r2SCAN run on LiAlCo4Se8 in F-43m finished: elastic tensor component C44 = 51.60 GPa, Hill-averaged Poisson ratio = 0.284, longitudinal sound speed in the polycrystalline material = 4.897 km/s, transverse acoustic velocity vT in polycrystalline form = 2.691 km/s, Debye temperature (elastic) = 336.6 K
GFN1-xTB (tight binding) run on SnGe in R3m, +1.5% biaxial strain in the (0001) plane, other dimensions held finished: ΔE vs. the undeformed cell = 5.047 meV per atom, ⟨σ∥⟩ (tension positive) = 1.774 GPa
PBE+D3(BJ) run on CsCl-type CsBr, at 4 GPa finished: calculated band-gap energy = 4.6 eV [measured: CsBr (Pm-3m) at ambient pressure: band gap = 7.18 eV]
SevenNet-0 (machine-learned potential) run on Ge5Si in Imm2 finished: frequency of the lowest Γ-point optical mode (negative values denote imaginary frequencies) = 70.16 1/cm